First-principles data

Zr2Ge2SbTe [P4/nmm, no. 129] was studied in r2SCAN meta-GGA, where its formation energy equals -0.8 eV per atom.

Within r²SCAN+rVV10, CdBrCl [Pnma, no. 62] is found to have a formation energy of -1.2 eV per atom.

Within r²SCANh, Lu2Ni2O7 [Fd-3m, no. 227] is found to have a formation energy of -2.3 eV per atom.

Within r²SCAN+rVV10, CH3NH3TlGe2Cl6 [P1, no. 1] is found to have a formation energy of -0.7 eV per atom.

Within r²SCAN+U, LiCrSiO4 [Cmcm, no. 63] is found to have a formation energy of -2.7 eV per atom.

Mg6Pd5HfBr36 [C2, no. 5] was studied in r2SCAN meta-GGA, where its formation energy equals -1.0 eV per atom.

Within r2SCAN meta-GGA, ZrSi63 [P-43m, no. 215] (non-spin-polarized) is found to have a formation energy of 0.0 eV per atom.

Within r2SCAN meta-GGA, LiAcMgN2 [P2/m] is found to have a formation energy of -0.9 eV per atom.

Within r2SCAN meta-GGA, Ni9Zn2Ga6Al [P6/mmm, no. 191] is found to have a formation energy of -0.3 eV per atom.

Li12Mo6O23Se [P1, no. 1] was studied in HSE06 hybrid DFT, where its formation energy equals -2.1 eV per atom.

Bi3SbS6 [Pm] was studied in r²SCAN+rVV10, where its formation energy equals -0.4 eV per atom.

In experiments on ReSi2 (I4/mmm), the formation enthalpy is -90.4 kJ/mol (tetragonal, 298 K, uncertainty 31.4 kJ/mol). ReSi2 [I4/mmm] was studied in r2SCAN meta-GGA, where its formation energy equals -0.2 eV per atom.

Within r2SCAN meta-GGA, CrB-type ThIr is found to have a formation energy of -1.1 eV per atom.

Within r2SCAN meta-GGA, TaP (tantalum phosphide) [I4_1md, no. 109] is found to have a formation energy of -1.0 eV per atom.

RhSiP [Pmn2_1, no. 31] was studied in r2SCAN meta-GGA, where its formation energy equals -0.6 eV per atom.

Within r²SCAN+U, Ca3MoO6 [R3] is found to have a formation energy of -2.9 eV per atom.